Relaxed structures from a DFT study of these cases:
- a 2-atom Zn cluster on β-Si3N4(10-10) with 4.5 NH2 and 4.5 NH per nm²
- a single Zn adatom on β-Si3N4(10-10) with 4.5 NH2 and 4.5 NH per nm²
- a 3-atom Zn cluster on β-Si3N4(10-10) with 4.5 NH2 and 4.5 NH per nm²
- a 4-atom Zn cluster on β-Si3N4(10-10) with 4.5 NH2 and 4.5 NH per nm²
- a 5-atom Zn cluster on β-Si3N4(10-10) with 4.5 NH2 and 4.5 NH per nm²
- a 6-atom Zn cluster on β-Si3N4(10-10) with 4.5 NH2 and 4.5 NH per nm²

They can include metastable forms and reference structures, such as a clean host or a free molecule. Learned potentials proposed many of the starting structures, and made any amorphous part.

A slab (H30N54Si36Zn5), relaxed in PBEsol with the first 48 atoms held:
125
Lattice="11.5584 0 0 -1.5723 11.451 0 0 0 27.6" pbc="T T F"
H 10.956 0.417 2
H 8.768 2.326 2
H 6.58 4.234 2
H 4.391 6.142 2
H 2.203 8.051 2
H 0.014 9.96 2
H 4.838 0.961 3.159
H 2.649 2.87 3.159
H 0.461 4.778 3.159
H 9.831 6.686 3.159
H 7.642 8.595 3.159
H 5.454 10.504 3.159
Si 10.872 0.317 3.477
Si 8.683 2.225 3.477
Si 6.495 4.134 3.477
Si 4.306 6.042 3.477
Si 2.118 7.951 3.477
Si -0.071 9.859 3.477
N 5.232 0.477 3.956
N 9.247 0.663 3.975
N 3.044 2.386 3.956
N 7.058 2.571 3.975
N 0.855 4.294 3.956
N 4.87 4.48 3.975
N 10.225 6.203 3.956
N 2.681 6.388 3.975
N 8.037 8.111 3.956
N 0.493 8.297 3.975
N 5.848 10.02 3.956
N 9.863 10.205 3.975
N 0.355 1.511 4.179
N 9.725 3.42 4.179
N 7.536 5.328 4.179
N 5.348 7.237 4.179
N 3.159 9.145 4.179
N 0.971 11.054 4.179
Si 1.998 1.186 4.629
Si -0.19 3.095 4.629
Si 9.18 5.004 4.629
Si 6.991 6.912 4.629
Si 4.803 8.82 4.629
Si 2.614 10.729 4.629
Si 6.138 1.516 4.997
Si 3.95 3.425 4.997
Si 1.761 5.333 4.997
Si -0.427 7.242 4.997
Si 8.943 9.15 4.997
Si 6.754 11.059 4.997
N 7.87 10.145 5.947
N 7.255 0.6 5.954
N 5.076 2.514 5.953
N 2.878 4.418 5.957
N 0.688 6.326 5.955
N 10.059 8.24 5.951
N 2.107 1.265 6.359
N -0.06 3.184 6.361
N 9.31 5.098 6.368
N 7.12 7.004 6.366
N 4.936 8.921 6.366
N 2.724 10.808 6.358
Si 3.242 0.357 7.318
Si 1.065 2.271 7.325
Si 10.446 4.186 7.316
Si 8.258 6.114 7.322
Si 6.062 8.011 7.326
Si 3.864 9.912 7.323
Si 7.384 0.735 7.683
Si 5.195 2.639 7.683
Si 3.003 4.556 7.688
Si 0.825 6.478 7.686
Si 10.195 8.387 7.683
Si 8.008 10.281 7.675
N 9.028 0.41 8.142
N 6.848 2.323 8.179
N 4.651 4.227 8.155
N 2.462 6.141 8.173
N 0.273 8.056 8.158
N 9.644 9.967 8.158
N 4.147 1.441 8.282
N 1.946 3.363 8.317
N -0.235 5.272 8.337
N 9.172 7.16 8.346
N 6.999 9.052 8.314
N 4.78 10.979 8.298
N 0.174 1.252 8.423
N 9.553 3.147 8.395
N 7.358 5.076 8.413
N 5.172 6.974 8.414
N 2.979 8.886 8.412
N 0.79 10.795 8.424
Si 7.921 3.505 8.842
Si 5.715 5.392 8.849
Si 10.091 1.562 8.862
Si 3.532 7.311 8.889
Si 1.345 9.211 8.9
Si -0.844 11.119 8.898
H 9.702 6.597 9.023
H 0.163 4.796 9.151
H 7.352 8.608 9.164
H 4.126 1.299 9.301
H 2.109 3.063 9.289
H 4.636 10.926 9.309
N 9.865 1.383 10.573
N 7.808 3.404 10.611
N 5.579 5.117 10.599
N 3.494 7.045 10.607
N 1.289 8.908 10.604
N -0.897 10.826 10.601
H 8.46 2.643 10.907
H 4.65 5.512 10.878
H 9.302 0.621 10.958
H 8.16 4.266 11.041
H 2.549 7.259 10.965
H 0.35 9.131 10.963
H 9.738 10.877 11.031
H 6.273 5.665 11.122
H 4.135 7.672 11.105
H 1.947 9.503 11.128
H 10.595 1.674 11.223
H -0.237 11.385 11.155
Zn 5.803 3.038 11.292
Zn 4.762 0.574 11.554
Zn 3.017 2.474 11.728
Zn 7.047 0.636 12.78
Zn 4.849 1.933 13.552

A slab (H30N54Si36Zn5), relaxed in rev-vdW-DF2 with the first 48 atoms held:
125
Lattice="11.5584 0 0 -1.5723 11.451 0 0 0 27.6" pbc="T T F"
H 10.956 0.417 2
H 8.768 2.326 2
H 6.58 4.234 2
H 4.391 6.142 2
H 2.203 8.051 2
H 0.014 9.96 2
H 4.838 0.961 3.159
H 2.649 2.87 3.159
H 0.461 4.778 3.159
H 9.831 6.686 3.159
H 7.642 8.595 3.159
H 5.454 10.504 3.159
Si 10.872 0.317 3.477
Si 8.683 2.225 3.477
Si 6.495 4.134 3.477
Si 4.306 6.042 3.477
Si 2.118 7.951 3.477
Si -0.071 9.859 3.477
N 5.232 0.477 3.956
N 9.247 0.663 3.975
N 3.044 2.386 3.956
N 7.058 2.571 3.975
N 0.855 4.294 3.956
N 4.87 4.48 3.975
N 10.225 6.203 3.956
N 2.681 6.388 3.975
N 8.037 8.111 3.956
N 0.493 8.297 3.975
N 5.848 10.02 3.956
N 9.863 10.205 3.975
N 0.355 1.511 4.179
N 9.725 3.42 4.179
N 7.536 5.328 4.179
N 5.348 7.237 4.179
N 3.159 9.145 4.179
N 0.971 11.054 4.179
Si 1.998 1.186 4.629
Si -0.19 3.095 4.629
Si 9.18 5.004 4.629
Si 6.991 6.912 4.629
Si 4.803 8.82 4.629
Si 2.614 10.729 4.629
Si 6.138 1.516 4.997
Si 3.95 3.425 4.997
Si 1.761 5.333 4.997
Si -0.427 7.242 4.997
Si 8.943 9.15 4.997
Si 6.754 11.059 4.997
N 7.254 0.6 5.959
N 5.076 2.515 5.955
N 2.879 4.419 5.96
N 0.688 6.326 5.958
N 10.056 8.236 5.955
N 7.868 10.14 5.953
N 2.109 1.267 6.365
N -0.064 3.183 6.365
N 9.303 5.093 6.371
N 7.114 7.003 6.37
N 4.923 8.913 6.368
N 2.724 10.809 6.364
Si 3.247 0.365 7.329
Si 1.07 2.279 7.333
Si 10.448 4.193 7.327
Si 8.26 6.116 7.331
Si 6.06 8.014 7.331
Si 3.865 9.917 7.333
Si 7.394 0.748 7.69
Si 5.208 2.657 7.687
Si 3.017 4.572 7.693
Si 0.834 6.487 7.692
Si 10.208 8.399 7.686
Si 8.017 10.294 7.681
N 9.04 0.425 8.152
N 6.862 2.34 8.183
N 4.669 4.248 8.159
N 2.476 6.159 8.175
N 0.289 8.075 8.15
N 9.658 9.985 8.155
N 4.157 1.456 8.287
N 1.968 3.368 8.317
N -0.218 5.278 8.329
N 9.168 7.185 8.326
N 6.98 9.084 8.307
N 4.777 10.997 8.306
N 9.565 3.165 8.429
N 5.183 6.996 8.448
N 2.991 8.904 8.447
N 0.188 1.27 8.453
N 7.375 5.095 8.451
N 0.803 10.812 8.457
Si 10.101 1.576 8.884
Si 7.929 3.517 8.874
Si 5.726 5.41 8.879
Si 3.538 7.323 8.913
Si 1.351 9.22 8.922
Si -0.837 11.13 8.916
H 0.056 4.889 9.231
H 9.475 6.777 9.209
H 4.179 1.278 9.297
H 2.094 3.095 9.295
H 7.103 8.808 9.28
H 4.714 10.875 9.318
N 9.865 1.372 10.595
N 7.796 3.391 10.644
N 5.589 5.129 10.626
N 3.486 7.04 10.632
N 1.262 8.879 10.62
N -0.921 10.81 10.617
H 9.326 0.58 10.948
H 8.439 2.633 10.947
H 4.669 5.514 10.921
H 2.537 7.195 10.995
H 0.32 9.075 10.977
H 9.712 10.815 11.04
H 8.128 4.248 11.1
H 6.292 5.652 11.161
H 4.103 7.668 11.158
H 1.909 9.444 11.184
H -0.272 11.334 11.212
H 10.593 1.65 11.252
Zn 5.729 2.985 11.337
Zn 4.339 0.647 11.65
Zn 2.868 2.812 12.062
Zn 6.854 0.13 12.401
Zn 4.907 1.898 13.721

A slab (H30N54Si36Zn6), relaxed in r2SCAN+rVV10 with the first 48 atoms held:
126
Lattice="11.5584 0 0 -1.5723 11.451 0 0 0 27.6" pbc="T T F"
H 10.956 0.417 2
H 8.768 2.326 2
H 6.58 4.234 2
H 4.391 6.142 2
H 2.203 8.051 2
H 0.014 9.96 2
H 4.838 0.961 3.159
H 2.649 2.87 3.159
H 0.461 4.778 3.159
H 9.831 6.686 3.159
H 7.642 8.595 3.159
H 5.454 10.504 3.159
Si 10.872 0.317 3.477
Si 8.683 2.225 3.477
Si 6.495 4.134 3.477
Si 4.306 6.042 3.477
Si 2.118 7.951 3.477
Si -0.071 9.859 3.477
N 5.232 0.477 3.956
N 9.247 0.663 3.975
N 3.044 2.386 3.956
N 7.058 2.571 3.975
N 0.855 4.294 3.956
N 4.87 4.48 3.975
N 10.225 6.203 3.956
N 2.681 6.388 3.975
N 8.037 8.111 3.956
N 0.493 8.297 3.975
N 5.848 10.02 3.956
N 9.863 10.205 3.975
N 0.355 1.511 4.179
N 9.725 3.42 4.179
N 7.536 5.328 4.179
N 5.348 7.237 4.179
N 3.159 9.145 4.179
N 0.971 11.054 4.179
Si 1.998 1.186 4.629
Si -0.19 3.095 4.629
Si 9.18 5.004 4.629
Si 6.991 6.912 4.629
Si 4.803 8.82 4.629
Si 2.614 10.729 4.629
Si 6.138 1.516 4.997
Si 3.95 3.425 4.997
Si 1.761 5.333 4.997
Si -0.427 7.242 4.997
Si 8.943 9.15 4.997
Si 6.754 11.059 4.997
N 7.255 0.603 5.944
N 5.06 2.503 5.947
N 2.87 4.412 5.945
N 0.683 6.325 5.944
N 10.057 8.238 5.946
N 7.87 10.145 5.945
N 2.128 1.269 6.358
N -0.06 3.181 6.357
N 9.306 5.087 6.358
N 7.114 6.991 6.359
N 4.925 8.895 6.357
N 2.741 10.809 6.358
Si 3.241 0.341 7.311
Si 1.054 2.253 7.307
Si 10.419 4.159 7.307
Si 8.223 6.061 7.308
Si 6.032 7.967 7.309
Si 3.849 9.877 7.306
Si 7.369 0.723 7.672
Si 5.179 2.63 7.677
Si 2.992 4.539 7.673
Si 0.806 6.449 7.672
Si 10.175 8.355 7.674
Si 7.984 10.264 7.672
N 4.622 4.204 8.147
N 2.435 6.114 8.14
N 9 0.382 8.163
N 6.813 2.294 8.156
N 0.246 8.02 8.16
N 9.613 9.925 8.166
N 4.142 1.413 8.301
N 1.945 3.33 8.307
N -0.239 5.235 8.307
N 9.132 7.136 8.309
N 6.954 9.035 8.306
N 4.773 10.941 8.291
N 0.155 1.206 8.36
N 9.523 3.116 8.36
N 7.333 5.024 8.368
N 5.147 6.93 8.373
N 2.961 8.837 8.369
N 0.77 10.748 8.365
Si 10.088 1.548 8.839
Si -0.852 11.09 8.844
Si 7.898 3.455 8.852
Si 5.704 5.355 8.857
Si 3.518 7.263 8.856
Si 1.338 9.179 8.852
H 0.146 4.775 9.123
H 9.573 6.628 9.07
H 7.401 8.516 9.055
H 5.17 10.467 9.097
H 4.426 1.032 9.198
H 2.283 2.906 9.161
N 10.059 1.328 10.558
N 7.865 3.208 10.562
N 5.654 5.071 10.555
N 3.463 6.974 10.551
N 1.297 8.947 10.562
N -0.904 10.875 10.565
H 9.146 1.566 10.94
H 9.788 11.247 10.948
H 6.966 3.475 10.959
H 4.734 5.245 10.95
H 2.566 7.192 10.973
H 0.406 9.197 10.976
H 10.749 1.884 11.053
H 8.591 3.7 11.077
H 6.333 5.59 11.105
H 4.193 7.41 11.105
H 2.042 9.396 11.087
H -0.129 11.295 11.066
Zn 8.94 8.503 11.306
Zn 6.891 10.11 11.28
Zn 6.455 0.429 11.356
Zn -0.713 6.652 11.399
Zn 8.482 6.201 12.693
Zn 4.674 9.534 12.698

A slab (H30N54Si36Zn6), relaxed in r2SCAN+rVV10 with the first 48 atoms held:
126
Lattice="11.5584 0 0 -1.5723 11.451 0 0 0 27.6" pbc="T T F"
H 10.956 0.417 2
H 8.768 2.326 2
H 6.58 4.234 2
H 4.391 6.142 2
H 2.203 8.051 2
H 0.014 9.96 2
H 4.838 0.961 3.159
H 2.649 2.87 3.159
H 0.461 4.778 3.159
H 9.831 6.686 3.159
H 7.642 8.595 3.159
H 5.454 10.504 3.159
Si 10.872 0.317 3.477
Si 8.683 2.225 3.477
Si 6.495 4.134 3.477
Si 4.306 6.042 3.477
Si 2.118 7.951 3.477
Si -0.071 9.859 3.477
N 5.232 0.477 3.956
N 9.247 0.663 3.975
N 3.044 2.386 3.956
N 7.058 2.571 3.975
N 0.855 4.294 3.956
N 4.87 4.48 3.975
N 10.225 6.203 3.956
N 2.681 6.388 3.975
N 8.037 8.111 3.956
N 0.493 8.297 3.975
N 5.848 10.02 3.956
N 9.863 10.205 3.975
N 0.355 1.511 4.179
N 9.725 3.42 4.179
N 7.536 5.328 4.179
N 5.348 7.237 4.179
N 3.159 9.145 4.179
N 0.971 11.054 4.179
Si 1.998 1.186 4.629
Si -0.19 3.095 4.629
Si 9.18 5.004 4.629
Si 6.991 6.912 4.629
Si 4.803 8.82 4.629
Si 2.614 10.729 4.629
Si 6.138 1.516 4.997
Si 3.95 3.425 4.997
Si 1.761 5.333 4.997
Si -0.427 7.242 4.997
Si 8.943 9.15 4.997
Si 6.754 11.059 4.997
N 7.251 0.6 5.948
N 5.064 2.511 5.946
N 2.873 4.416 5.948
N 0.685 6.324 5.946
N 10.055 8.234 5.947
N 7.868 10.141 5.95
N 2.128 1.275 6.357
N -0.066 3.179 6.356
N 9.301 5.082 6.357
N 7.113 6.99 6.358
N 4.933 8.902 6.357
N 2.744 10.812 6.358
Si 3.248 0.357 7.306
Si 1.056 2.264 7.308
Si 10.421 4.164 7.311
Si 8.232 6.069 7.311
Si 6.048 7.979 7.313
Si 3.865 9.891 7.306
Si 7.375 0.733 7.675
Si 5.187 2.644 7.674
Si 2.999 4.547 7.675
Si 0.807 6.45 7.671
Si 10.177 8.357 7.673
Si 7.988 10.269 7.677
N 6.821 2.307 8.148
N 4.632 4.218 8.15
N 0.257 8.031 8.139
N 9.008 0.394 8.153
N 2.44 6.121 8.152
N 9.624 9.933 8.16
N 4.157 1.419 8.308
N 1.963 3.33 8.298
N -0.233 5.241 8.295
N 9.135 7.149 8.292
N 6.942 9.061 8.305
N 4.759 10.968 8.308
N 0.161 1.225 8.369
N 9.533 3.13 8.382
N 7.345 5.037 8.384
N 5.157 6.948 8.386
N 2.971 8.848 8.367
N 0.776 10.764 8.362
Si 3.524 7.273 8.846
Si 1.343 9.189 8.818
Si -0.853 11.102 8.827
Si 10.087 1.554 8.85
Si 7.901 3.46 8.86
Si 5.715 5.369 8.862
H 4.593 0.927 9.081
H 5.141 10.512 9.128
H 2.263 2.932 9.18
H 0.046 4.858 9.189
H 9.396 6.777 9.197
H 7.248 8.658 9.183
N 1.244 8.979 10.544
N 10.043 1.284 10.56
N 7.849 3.185 10.564
N 5.668 5.106 10.568
N 3.457 7.017 10.552
N -0.902 10.892 10.56
H 9.121 1.476 10.941
H 0.447 9.519 10.886
H 9.723 11.139 10.897
H 1.302 0.097 11.021
H 6.934 3.396 10.951
H 4.764 5.342 10.966
H 2.537 7.088 10.969
H 10.711 1.842 11.084
H 8.542 3.704 11.092
H 6.385 5.602 11.086
H 4.117 7.543 11.112
H 2.075 9.257 11.058
Zn 3.432 1.788 11.634
Zn -0.188 7.024 11.754
Zn 9.047 8.385 11.774
Zn 3.721 11.406 11.902
Zn 1.35 11.025 13.138
Zn -0.522 9.182 13.267

A slab (H30N54Si36Zn6), relaxed in r2SCAN+rVV10 with the first 48 atoms held:
126
Lattice="11.5584 0 0 -1.5723 11.451 0 0 0 27.6" pbc="T T F"
H 10.956 0.417 2
H 8.768 2.326 2
H 6.58 4.234 2
H 4.391 6.142 2
H 2.203 8.051 2
H 0.014 9.96 2
H 4.838 0.961 3.159
H 2.649 2.87 3.159
H 0.461 4.778 3.159
H 9.831 6.686 3.159
H 7.642 8.595 3.159
H 5.454 10.504 3.159
Si 10.872 0.317 3.477
Si 8.683 2.225 3.477
Si 6.495 4.134 3.477
Si 4.306 6.042 3.477
Si 2.118 7.951 3.477
Si -0.071 9.859 3.477
N 5.232 0.477 3.956
N 9.247 0.663 3.975
N 3.044 2.386 3.956
N 7.058 2.571 3.975
N 0.855 4.294 3.956
N 4.87 4.48 3.975
N 10.225 6.203 3.956
N 2.681 6.388 3.975
N 8.037 8.111 3.956
N 0.493 8.297 3.975
N 5.848 10.02 3.956
N 9.863 10.205 3.975
N 0.355 1.511 4.179
N 9.725 3.42 4.179
N 7.536 5.328 4.179
N 5.348 7.237 4.179
N 3.159 9.145 4.179
N 0.971 11.054 4.179
Si 1.998 1.186 4.629
Si -0.19 3.095 4.629
Si 9.18 5.004 4.629
Si 6.991 6.912 4.629
Si 4.803 8.82 4.629
Si 2.614 10.729 4.629
Si 6.138 1.516 4.997
Si 3.95 3.425 4.997
Si 1.761 5.333 4.997
Si -0.427 7.242 4.997
Si 8.943 9.15 4.997
Si 6.754 11.059 4.997
N 2.876 4.417 5.947
N 0.687 6.32 5.946
N 7.88 10.148 5.95
N 7.257 0.603 5.951
N 5.066 2.511 5.951
N 10.063 8.238 5.95
N 2.116 1.276 6.362
N -0.072 3.189 6.36
N 9.286 5.088 6.356
N 7.092 6.99 6.355
N 4.908 8.899 6.357
N 2.735 10.816 6.357
Si 3.261 0.376 7.309
Si 1.073 2.298 7.31
Si 10.427 4.193 7.312
Si 8.228 6.088 7.311
Si 6.038 7.99 7.314
Si 3.863 9.906 7.317
Si 7.379 0.742 7.679
Si 5.2 2.664 7.679
Si 3.022 4.574 7.672
Si 0.822 6.462 7.668
Si 10.188 8.369 7.676
Si 8 10.276 7.675
N 9.028 0.411 8.149
N 4.656 4.248 8.147
N 2.462 6.151 8.136
N 0.271 8.04 8.145
N 6.838 2.326 8.156
N 9.652 9.958 8.171
N 4.158 1.449 8.299
N 1.985 3.36 8.286
N -0.218 5.26 8.281
N 9.14 7.17 8.271
N 6.956 9.073 8.268
N 4.767 10.986 8.294
N 0.175 1.268 8.403
N 9.54 3.164 8.401
N 7.351 5.071 8.405
N 5.159 6.984 8.418
N 2.972 8.889 8.412
N 0.794 10.788 8.384
Si 10.089 1.587 8.824
Si 1.332 9.203 8.845
Si -0.836 11.145 8.82
Si 7.9 3.494 8.869
Si 5.72 5.402 8.891
Si 3.521 7.302 8.875
H 4.396 1.091 9.214
H 2.114 3.091 9.25
H -0.359 5.209 9.283
H 9.031 7.081 9.276
H 6.947 8.916 9.271
H 4.927 10.687 9.252
N 9.966 1.331 10.577
N 7.863 3.216 10.581
N 5.675 5.112 10.591
N 3.426 6.99 10.567
N 1.085 9.033 10.554
N -0.949 11.055 10.589
H 9.046 1.707 10.857
H 0.645 8.185 10.892
H -0.334 10.284 10.892
H 1.003 0.446 11.014
H 6.93 3.371 10.956
H 4.771 5.36 10.983
H 2.511 6.884 10.978
H 10.643 1.899 11.084
H 8.483 3.848 11.085
H 6.381 5.629 11.11
H 4.011 7.558 11.174
H 1.825 9.306 11.188
Zn 8.614 10.759 11.277
Zn 9.876 6.461 11.667
Zn 7.908 8.232 11.726
Zn 5.998 9.856 11.677
Zn 9.977 8.466 13.377
Zn 7.655 9.899 13.587

A slab (H30N54Si36Zn6), relaxed in r2SCAN+rVV10 with the first 48 atoms held:
126
Lattice="11.5584 0 0 -1.5723 11.451 0 0 0 27.6" pbc="T T F"
H 10.956 0.417 2
H 8.768 2.326 2
H 6.58 4.234 2
H 4.391 6.142 2
H 2.203 8.051 2
H 0.014 9.96 2
H 4.838 0.961 3.159
H 2.649 2.87 3.159
H 0.461 4.778 3.159
H 9.831 6.686 3.159
H 7.642 8.595 3.159
H 5.454 10.504 3.159
Si 10.872 0.317 3.477
Si 8.683 2.225 3.477
Si 6.495 4.134 3.477
Si 4.306 6.042 3.477
Si 2.118 7.951 3.477
Si -0.071 9.859 3.477
N 5.232 0.477 3.956
N 9.247 0.663 3.975
N 3.044 2.386 3.956
N 7.058 2.571 3.975
N 0.855 4.294 3.956
N 4.87 4.48 3.975
N 10.225 6.203 3.956
N 2.681 6.388 3.975
N 8.037 8.111 3.956
N 0.493 8.297 3.975
N 5.848 10.02 3.956
N 9.863 10.205 3.975
N 0.355 1.511 4.179
N 9.725 3.42 4.179
N 7.536 5.328 4.179
N 5.348 7.237 4.179
N 3.159 9.145 4.179
N 0.971 11.054 4.179
Si 1.998 1.186 4.629
Si -0.19 3.095 4.629
Si 9.18 5.004 4.629
Si 6.991 6.912 4.629
Si 4.803 8.82 4.629
Si 2.614 10.729 4.629
Si 6.138 1.516 4.997
Si 3.95 3.425 4.997
Si 1.761 5.333 4.997
Si -0.427 7.242 4.997
Si 8.943 9.15 4.997
Si 6.754 11.059 4.997
N 7.252 0.599 5.945
N 5.064 2.503 5.941
N 2.88 4.417 5.945
N 0.694 6.327 5.948
N 10.062 8.238 5.947
N 7.869 10.143 5.947
N 2.111 1.281 6.356
N -0.089 3.175 6.352
N 9.285 5.083 6.354
N 7.114 7.003 6.358
N 4.919 8.908 6.361
N 2.734 10.823 6.359
Si 3.248 0.38 7.309
Si 1.048 2.276 7.307
Si 10.415 4.174 7.307
Si 8.239 6.088 7.311
Si 6.063 8.009 7.311
Si 3.877 9.93 7.308
Si 7.395 0.753 7.669
Si 5.201 2.647 7.661
Si 3.009 4.553 7.668
Si 0.818 6.457 7.672
Si 10.189 8.38 7.672
Si 8.003 10.294 7.675
N 9.029 0.426 8.143
N 6.839 2.333 8.131
N 4.652 4.227 8.126
N 0.278 8.047 8.147
N 9.644 9.962 8.148
N 2.47 6.139 8.158
N 4.163 1.445 8.274
N 1.96 3.356 8.271
N -0.226 5.253 8.264
N 9.156 7.163 8.283
N 6.965 9.081 8.292
N 4.788 10.99 8.286
N 0.167 1.258 8.397
N 9.534 3.165 8.408
N 7.349 5.072 8.406
N 5.169 6.974 8.391
N 2.98 8.9 8.402
N 0.785 10.802 8.392
Si 5.707 5.389 8.839
Si 3.534 7.324 8.822
Si 1.337 9.227 8.821
Si 10.092 1.584 8.879
Si 7.898 3.485 8.867
Si -0.855 11.133 8.859
H 9.385 6.81 9.205
H 7.156 8.759 9.235
H 4.95 10.696 9.238
H 4.053 1.372 9.278
H 1.723 3.387 9.255
H -0.238 5.098 9.268
N 5.435 5.196 10.541
N 10.045 1.292 10.576
N 7.81 3.18 10.557
N 3.386 7.21 10.584
N 1.224 8.993 10.573
N -0.892 10.863 10.571
H 5.066 4.303 10.845
H 3.973 6.415 10.879
H 0.311 9.376 10.862
H 9.735 11.037 10.944
H 9.126 1.489 10.958
H 6.904 3.059 10.98
H 3.788 8.029 11.035
H 1.314 0.028 11.078
H 10.708 1.855 11.103
H 1.919 9.547 11.07
H 8.416 3.718 11.168
H 6.147 5.519 11.184
Zn 1.369 6.954 11.256
Zn 2.762 2.69 11.619
Zn 8.47 7.611 11.576
Zn 0.821 4.419 11.692
Zn 10.496 5.979 11.716
Zn 0.508 5.912 13.623

A slab (H30N54Si36Zn6), relaxed in r2SCAN+rVV10 with the first 48 atoms held:
126
Lattice="11.5584 0 0 -1.5723 11.451 0 0 0 27.6" pbc="T T F"
H 10.956 0.417 2
H 8.768 2.326 2
H 6.58 4.234 2
H 4.391 6.142 2
H 2.203 8.051 2
H 0.014 9.96 2
H 4.838 0.961 3.159
H 2.649 2.87 3.159
H 0.461 4.778 3.159
H 9.831 6.686 3.159
H 7.642 8.595 3.159
H 5.454 10.504 3.159
Si 10.872 0.317 3.477
Si 8.683 2.225 3.477
Si 6.495 4.134 3.477
Si 4.306 6.042 3.477
Si 2.118 7.951 3.477
Si -0.071 9.859 3.477
N 5.232 0.477 3.956
N 9.247 0.663 3.975
N 3.044 2.386 3.956
N 7.058 2.571 3.975
N 0.855 4.294 3.956
N 4.87 4.48 3.975
N 10.225 6.203 3.956
N 2.681 6.388 3.975
N 8.037 8.111 3.956
N 0.493 8.297 3.975
N 5.848 10.02 3.956
N 9.863 10.205 3.975
N 0.355 1.511 4.179
N 9.725 3.42 4.179
N 7.536 5.328 4.179
N 5.348 7.237 4.179
N 3.159 9.145 4.179
N 0.971 11.054 4.179
Si 1.998 1.186 4.629
Si -0.19 3.095 4.629
Si 9.18 5.004 4.629
Si 6.991 6.912 4.629
Si 4.803 8.82 4.629
Si 2.614 10.729 4.629
Si 6.138 1.516 4.997
Si 3.95 3.425 4.997
Si 1.761 5.333 4.997
Si -0.427 7.242 4.997
Si 8.943 9.15 4.997
Si 6.754 11.059 4.997
N 7.255 0.602 5.946
N 5.065 2.51 5.945
N 2.875 4.415 5.943
N 0.686 6.319 5.941
N 10.06 8.236 5.945
N 7.875 10.145 5.949
N 2.121 1.28 6.359
N -0.071 3.189 6.357
N 9.289 5.086 6.354
N 7.1 6.996 6.356
N 4.919 8.904 6.358
N 2.746 10.821 6.356
Si 3.265 0.376 7.304
Si 1.073 2.299 7.305
Si 10.427 4.191 7.308
Si 8.234 6.09 7.309
Si 6.048 7.994 7.315
Si 3.868 9.908 7.314
Si 7.382 0.746 7.669
Si 5.2 2.665 7.67
Si 3.022 4.571 7.666
Si 0.82 6.46 7.662
Si 10.189 8.367 7.67
Si 8.004 10.277 7.674
N 9.029 0.414 8.139
N 6.839 2.328 8.137
N 4.659 4.25 8.132
N 2.462 6.15 8.125
N 0.273 8.039 8.13
N 9.657 9.96 8.159
N 4.164 1.449 8.289
N 1.985 3.361 8.279
N -0.218 5.258 8.273
N 9.14 7.172 8.271
N 6.956 9.08 8.281
N 4.773 10.987 8.296
N 0.174 1.268 8.392
N 9.54 3.163 8.396
N 7.353 5.066 8.395
N 5.161 6.982 8.411
N 2.976 8.887 8.406
N 0.799 10.782 8.367
Si 10.09 1.587 8.818
Si 1.332 9.2 8.834
Si -0.83 11.147 8.809
Si 7.899 3.491 8.86
Si 5.724 5.4 8.88
Si 3.523 7.298 8.858
H 4.385 1.103 9.212
H 5.008 10.634 9.213
H 2.065 3.13 9.258
H -0.321 5.172 9.278
H 9.168 6.977 9.269
H 7.073 8.837 9.258
N 1.083 9.017 10.538
N 9.952 1.332 10.572
N 7.845 3.189 10.563
N 5.684 5.112 10.574
N 3.422 6.982 10.55
N -0.926 11.079 10.569
H 9.032 1.725 10.835
H 6.904 3.298 10.93
H 0.591 8.196 10.87
H -0.321 10.31 10.886
H 1.022 0.476 10.987
H 4.797 5.363 10.994
H 2.505 6.869 10.954
H 10.625 1.896 11.089
H 8.435 3.822 11.104
H 6.433 5.552 11.101
H 4.008 7.52 11.174
H 1.81 9.279 11.188
Zn 8.604 10.812 11.284
Zn 10.143 6.228 11.566
Zn 8.559 8.374 11.7
Zn 8.353 6.104 13.219
Zn 9.372 10.099 13.643
Zn 10.353 7.493 13.714
